- (10-10) face of α-quartz SiO2 carrying 7.6 vicinal silanol groups per nm², etch step (*O)SiF3 + HF(g) + NH3(g) → *OH + NH3(g) + SiF4(g) (HF breaking the last Si-O back bond, with NH3 as the proton's relay; once the site has reacted with 2 HF), A_cell = 1.31 nm²: r2SCAN+rVV10 (remark: this method missed its lab check on barriers; a higher saddle may lie on the way) E_TS (relative to separated reactants) -0.42 eV, E_a,rev (from adsorbed products) 0.83 eV
- diamond cubic elemental silicon in Fd-3m, cubic, arsenic substitutional next to a sulfur substitutional, charge 0, spin 1/2, about Cs symmetry, nucleus: Si with 4 Si at 2.35 to 2.37 Å, 3.75 Å from the atom with the most spin, mean of 2 alike: DD-PBE0 on HSE06 geometries (remark: the cell is far too small for this state) atomic spin population (Voronoi partitioning) 0.014 electrons
- H interstitial near the amorphous ZrO2/amorphous Al2O3 interface, on the a-Al2O3 side, 1.4 Å from interface 2, bonds: 1 O at charge +1, 1 Zr at charge -1: HSE06 (remark: one site in one model; its depth differs with its charge) spin-only total magnetic moment of the supercell, charge state +1 0.00 μ_B, shortest interatomic distance from the H atom to a bonded neighbour, O, charge state +1 0.978 Å, IAO partial charge on H (charge state +1) 0.39 e
- 4-atom indium cluster on the (111) surface of platinum, most stable three-dimensional or standing geometry: r2SCAN+rVV10 (remark: the program warned about an electronic state) shortest In-In internuclear distance in the cluster 3.04 Å, closest contact with a surface Pt atom 2.59 Å, Q_Bader of the cluster 1.81 e, Hirshfeld net spin population N↑ − N↓ of the cluster 0.0 μ_B, cluster–support adhesion energy, E_adh (gas-phase cluster fixed in the adsorbed geometry as reference, positive for binding) 10.15 eV
- amorphous indium-zinc oxide (1:1 In:Zn), O atom (bonded to 4 In; 3.29 Å from the defect) at interstitial H (charge -1; as a hydroxyl; nearest metals Zn at 2.5 Å, Zn at 2.7 Å, In at 2.8 Å, In at 2.8 Å and In at 3.0 Å): r2SCAN (remark: such values missed their lab check; a learned potential made the glass; it may ionize in a larger cell; metals trap two of the electrons, and in HSE06 such forms are almost never as stable as charge +1) ¹⁷O quadrupolar coupling constant C_Q 2.11 MHz, quadrupole asymmetry parameter η 0.60
- α-aluminum(III) oxide, hafnium incorporated on the aluminum sublattice next to a vacancy on the aluminum sublattice, charge -1, spin 1/2, about C1 symmetry, nucleus: Hf with 6 O at 1.89 to 2.23 Å, part of the defect, 7.06 Å from the atom with the most spin: HSE06 (remark: the isotropic part lacks core polarization) isotropic component of the ¹⁷⁷Hf hyperfine tensor -0.08 MHz, dipolar ¹⁷⁷Hf hyperfine coupling constant T (A∥ = a_iso + 2T) 0.03 MHz
- zinc blende gallium monoarsenide in F-43m, cubic, copper incorporated on the gallium sublattice, overall spin moment 2 μB when the defect charge is 0, 1 μB when it is -1: HISS (remark: from an extrapolated curve; such barriers missed their lab check, and real ones can be far lower) classical barrier for hole capture at charge state -1 (configuration-coordinate diagram) 0.07 eV
- clean Ru(10-10) surface after uptake of 6.5 S atoms/nm², 0.92 nm² slab cell: r2SCAN+rVV10 (remark: r2SCAN+rVV10's magnetism here may be an artefact; this method missed its lab check on level shifts) work function 5.14 eV, work function change relative to the unmodified surface 0.28 eV
- ferroelectric o-phase (Pca21) Hf0.5Zr0.5O2 (001) layer between two grounded N-terminated TiN (111) contacts, 8 cation planes thick, ordered alloy, rock-salt TiN strained to fit the film, abrupt single-domain model, polarization counted from cubic fluorite, with 1 O added for each outermost cation at its top interface, polarized toward the top interface, at the interface that the polarization points toward: r2SCAN+rVV10 (remark: not checked against measurements; an electrode reconstructed; the film reconstructed here) film–electrode spacing, measured from the outermost cations to the first electrode plane 3.49 Å, buckling of the first electrode layer 1.32 Å, areal charge density σ of the nearer electrode half from Bader analysis 6.67 e/nm², Bader atomic charge averaged over the film's outermost O atoms -1.26 e, maximum height of the film's O atoms above its outermost cation plane 3.74 Å
- HCOOH adsorbed on the Mo(110) surface precovered with 10.7 × 10^14 CO/cm², slab cell with a surface area of 1.12 nm²: r2SCAN+rVV10//rev-vdW-DF2 (remark: the same calculation in rev-vdW-DF2 missed its lab check on clean surfaces) adsorption energy E_ads (negative = bound) -1.00 eV, shift in adsorption energy vs. the clean surface (positive if weaker) 0.93 eV
- one additional C atom incorporated in an amorphous Ti35Si22N43 matrix, in one cell, at the highest saddle of the easiest endless path, with nearby atoms Si 1.79, Si 1.94, Ti 1.94 Å away: r2SCAN (remark: a learned potential made the glass) ν_imag of C, frozen host, lowest of three modes 79 cm-1, C vibrational frequency (host atoms fixed, middle of three modes) 492 cm-1, highest of the three C vibrational frequencies with host atoms fixed 905 cm-1
- (111) facet of Y2O3 in the bixbyite structure, hydroxylated to 3.1 bridging OH per nm², O atom (in C2F3O2; bonded to C, and to Y of the surface) of the adsorbed product of the step OH* + CF3COOH → O2CCF3* + H2O, at a coverage of 0.52/nm²: HSE06 ΔSCF on r2SCAN+rVV10 geometries (remark: not checked against measurements; the product may have lower forms; less sure, as electrons probably drifted into a level that the hole pulls down) O 1s XPS chemical shift referenced to the O atom bonded to C in the free CF3COOH molecule -2.99 eV
- hydroxylated monoclinic HfO2(-111), with 2.3 terminal OH and 2.3 bridging OH per nm², surface O atom (bonded to H and Hf, and to B of the adsorbate; 0.1 Å above the adsorbate-free surface's top heavy atom) beside intact adsorbed BMe3, coverage 0.76 per nm²: r2SCAN on r2SCAN+rVV10 geometries O Bader charge (ground state) -1.37 e, O Bader charge (core-hole state, incl. hole charge) -1.03 e
- cubic diamond (carbon), magnesium substitutional next to a lattice vacancy, overall spin moment 3 μB when the defect charge is -1, 2 μB when it is -2: HISS (remark: the spin is unsure; such values missed their lab check) reorganization energy in charge state -1, from the optimized geometry of charge state -2 0.21 eV, electron–phonon coupling strength (Huang–Rhys factor) in charge state -1, from the geometry of charge state -2 3.3, effective vibrational energy ħΩ of the charge -1 state along the -1/-2 configuration coordinate 62 meV, reorganization energy in charge state -2, from the optimized geometry of charge state -1 0.19 eV, electron–phonon coupling strength (Huang–Rhys factor) in charge state -2, from the geometry of charge state -1 3.0, effective vibrational energy ħΩ of the charge -2 state along the -1/-2 configuration coordinate 62 meV
- amorphous In-Ga-Zn oxide (In:Ga:Zn = 1:1:2), Zn atom (neighbours O at 1.88, 1.93 and 2.10 Å; H at 1.80 Å; nearest metal In at 2.75 Å; 1.8 Å from the defect) at an O vacancy holding one H (charge 0; as H on metal; the missing O was bonded to 3 In and 1 Zn; nearest metals Zn at 1.9 Å, In at 2.0 Å, In at 2.3 Å, In at 2.6 Å and Zn at 3.7 Å): HSE06 on r2SCAN geometries (remark: a learned potential made the glass; it may ionize in a larger cell; this form is never the stable one in HSE06) spin-up minus spin-down s-electron count in the atomic PAW sphere 0.010 electrons, p-orbital spin population in the atom's PAW sphere 0.008 electrons, net spin of d character in the atom's projector augmented-wave sphere 0.014 electrons
- hydroxylated monoclinic ZrO2(-111), with 4.5 bridging OH per nm², reaction O-H* + Ti(OiPr)4 → O-Ti(OiPr)3* + iPrOH (first ligand exchange), A_cell = 1.33 nm²: transition-state theory on HSE06-D3(BJ)//r2SCAN+rVV10 (remark: r2SCAN+rVV10 missed its lab check on barriers) log10(k_f/s⁻¹) at 100 °C starting from the adsorbed pre-reaction complex 3.0, log10(k_f/s⁻¹) at 200 °C starting from the adsorbed pre-reaction complex 5.1, log10(k_f/s⁻¹) at 300 °C starting from the adsorbed pre-reaction complex 6.4, log10(k_f/s⁻¹) at 400 °C starting from the adsorbed pre-reaction complex 7.4
- short-circuited Ru(0001)/wurtzite AlN(0001)/Ru(0001) capacitor, 8 cation planes thick, hcp Ru strained to fit the film, abrupt single-domain model, with 2/3 N added for each outermost cation at its top interface, polarized away from the top interface, at the interface that the polarization points away from: r2SCAN+rVV10 (remark: not checked against measurements) areal number density of film N to electrode Ru contacts 28.0 per nm², shortest N(film)–Ru(electrode) distance 2.01 Å, ⟨d⟩ of N(film)–Ru(electrode) contacts 2.08 Å
- amorphous gallium-zinc oxide (1:1 Ga:Zn), Ga atom (bonded to 5 O at 1.85 to 2.02 Å), quenched, defect-free, sample ID 6: HSE06 on r2SCAN geometries (remark: such values missed their lab check; a learned potential made the glass) ⁷¹Ga NMR quadrupolar coupling parameter C_Q -2.3 MHz
- cubic scandium sesquioxide, nitrogen in an interstitial position: G₀W₀@r2SCAN + r2SCAN relaxation energies (remark: a lower state may be missing; the host's gap may be too narrow; not converged with the cell's size; not checked against measurements) (3+/2+) CTL above the VBM 0.83 eV, (0/−) CTL above the VBM 3.08 eV
- wurtzite zinc monoxide in P63mc, hexagonal, copper incorporated on the zinc sublattice next to a vacancy on the oxygen sublattice, overall spin moment 1 μB when the defect charge is 0, 0 μB when it is -1: DD-r2SCAN (remark: one charge is never the lowest (negative U); such values missed their lab check) vertical photoionisation energy for electron release from charge state -1 2.00 eV, vertical optical emission energy, defect to valence band, charge -1 before capture 1.35 eV
- (0001)-oriented AlN with three-quarters of a monolayer of fluorine atoms, referenced to the topmost aluminum layer, surface Al atom (bonded to 3 N, and to C of the adsorbate; 1.7 Å below the adsorbate-free surface's top heavy atom; Al-N 1.88 Å, Al-adsorbate C 2.13 Å) beside intact adsorbed GaMe3, at a coverage of 1.00/nm²: r2SCAN ΔSCF on r2SCAN+rVV10 geometries (remark: its lab check passed, but had no case like this; the slab has an unscreened polarization field; the slab's own field lowers the top's lines by roughly 0.55 eV against the substrate's; at best metastable, as a reacted form is lower; a bond of the surface opens) Al 2p3/2 CLS relative to the substrate component 0.36 eV, Al 2p3/2 core-level shift excluding final-state screening, relative to the same line of the substrate 0.25 eV
- the reaction BHOC(CH3)(CHC(CH3)(O))* → BOC(CH3)(CHC(CH3)(O))* + H* on Rh(100): r2SCAN+rVV10//rev-vdW-DF2 (remark: the same calculation in rev-vdW-DF2 missed its lab check; a bond is so stretched that an adsorbate may be little more than its pieces) activation barrier relative to the adsorbed reactant 0.00 eV
- adsorbate-free rutile-type SnO2(110), ordered monolayer of the phosphonic acid C6H6F9O3P (R-PO(OH)2 → RPO3H* + H*, R = 1H,1H,2H,2H-perfluorohexyl, H* on a surface anion), 1.86 molecules per square nanometre, with 2 in the computational cell: r2SCAN+rVV10 on rev-vdW-DF2 geometries (remark: this kind of calculation missed its lab check; sensitive to the slab's thickness; such changes were mostly too negative; protons moved, so the layer isn't quite the equation's product) surface-dipole contribution to the work function change on coating (vacuum-level step, no band bending) -0.08 eV
- Ga_Al defect near the interface between amorphous Al2O3 and the amorphous In3GaZn2O8 beneath it, 4.4 Å into the amorphous Al2O3 from interface 2, at a site bonded to 5 O, Fermi level at the VBM of amorphous In3GaZn2O8, against α-Ga and fcc Al: r2SCAN (remark: one site in one model; not checked against measurements) formation energy (q = 0) 3.04 eV